First-principles data

1. RbEuCl3 (space group R3c): r²SCAN+rVV10 magnetization 0.49 T
2. Ni$_8$Pt$_2$Ru (space group P$\bar{1}$): r2SCAN magnetization 0.77 T, spin polarization at the Fermi level -63 %
3. Cr$_2$FeS$_3$Se (space group Cm): r2SCAN magnetization 0.19 T
4. LaPtY$_2$ (space group Cmcm): r2SCAN magnetization 0.10 T, spin polarization at the Fermi level 26 %
5. Li2BaNpF8 (space group C2): r2SCAN magnetization 0.21 T
6. Ag$_2$IrLa$_8$ (space group C2/m): r2SCAN magnetization 0.026 T, spin polarization at the Fermi level -1 %
7. CoF$_8$Sb$_2$ (space group C2/m): r²SCAN+U+rVV10 magnetization 0.19 T
8. Mg2V(PO4)(P2O7) (space group P21/c): r²SCAN+U magnetization 0.12 T
9. GaMg$_3$Sc$_4$ (space group P4/mmm): r2SCAN magnetization 0.053 T, spin polarization at the Fermi level 11 %
10. As$_4$CaCo$_4$La (space group P4/mmm): r2SCAN magnetization 0.26 T, spin polarization at the Fermi level -13 %
11. RbS$_8$Tl$_2$U$_3$ (space group R3m): r²SCAN+rVV10 magnetization 0.13 T, spin polarization at the Fermi level 100 %
12. RhY$_3$ (space group Cmcm): r2SCAN magnetization 0.079 T, spin polarization at the Fermi level 27 %
13. Co$_3$MnN (space group Pm$\bar{3}$m): r2SCAN magnetization 1.87 T, spin polarization at the Fermi level -15 %
14. Ba$_2$CdNpS$_5$ (space group Cmc2$_1$): r²SCAN+rVV10 magnetization 0.15 T
15. La4PdGe3 (space group Pmm2): r2SCAN magnetization 0.043 T, spin polarization at the Fermi level 7 %
16. Hf2ZrCoIr2Al3 (space group Amm2): r2SCAN magnetization 0.062 T, spin polarization at the Fermi level 5 %
17. Co$_4$Ga$_3$Ge (space group R3): r2SCAN magnetization 0.38 T, spin polarization at the Fermi level -72 %
18. LiCeI4 (space group P2/m, No. 10): r²SCAN+rVV10 magnetization 0.050 T
19. Co$_2$CrMn$_3$O$_{24}$P$_6$ (space group P1): r²SCAN+U magnetization 0.19 T
20. AsHfMn (space group P2$_1$/m): r2SCAN magnetization 0.19 T, spin polarization at the Fermi level -28 %
21. Rb3Eu(BO3)2 (space group Pnnm): r2SCAN magnetization 0.36 T
22. AmEuO$_6$TiZr (space group F$\bar{4}$3m): r²SCAN+U magnetization 1.25 T, spin polarization at the Fermi level 100 %
23. Y3Si2 (space group P4/mbm): r2SCAN magnetization 0.067 T, spin polarization at the Fermi level 16 %
24. Ce$_2$Rb$_2$S$_6$Sc (space group C2/m): r²SCAN+rVV10 magnetization 0.036 T, spin polarization at the Fermi level 100 %